Calculated properties

The (110) surface of BaPbSO6 (F-43m) (8.8 Å film) was studied in optB86b-vdW (remark: doubtful: it includes the strain energy of another functional's geometry), where its surface energy equals 0.62 J/m².

HfAl4ZnN6 (Cm, monoclinic) was studied in PBEsol, where its calculated maximum bandgap in the neighbourhood of the Fermi energy equals 3.237 eV and its calculated HOMO-LUMO energy gap ΔE_HL equals 3.237 eV.